Compound & Method & Electronic density of states near the Fermi level (within about 0.4 eV) [states/eV per atom] & Largest local magnetic moment (spin contribution) [μ_B] \\
\hline
quadruple perovskite Cu$_{3}$O$_{12}$V$_{4}$Y & LDA & 0.407 & 0.001 \\